Simulation summary

Ba₂Zn₄AlGaPb₂ (Amm2, #38) was studied in AM05 (remark: doubtful), where its average DOS within approximately ±0.2 eV of the Fermi level equals 0.381 states/eV per atom.
Within MS1, MgZn₂O₃ (I4̄m2, #119) (under biaxial strain of +2% in the (001) plane, other dimensions fixed) is found to have an energy difference ΔE with respect to the unstrained lattice of 8.592 meV per atom and a ⟨σ_∥⟩ (tension positive) of 5.521 GPa.